DFT results

Calculations on a single Ru adatom on Cu(111) with a quarter monolayer of Cl with r²SCAN+rVV10 (remark: the added element's arrangement is assumed) yield a minimum adatom–Cl distance at the TS of the lowest-barrier hop of 2.38 Å, a vertical distance above the clean surface's outermost atom at the saddle of the minimum-barrier hop of 0.16 Å, a net atomic charge from Bader analysis at the saddle of the easiest hop of 0.64 e and an absolute Hirshfeld spin moment of the adatom at the saddle point of the easiest hop of 2.28 Bohr magnetons.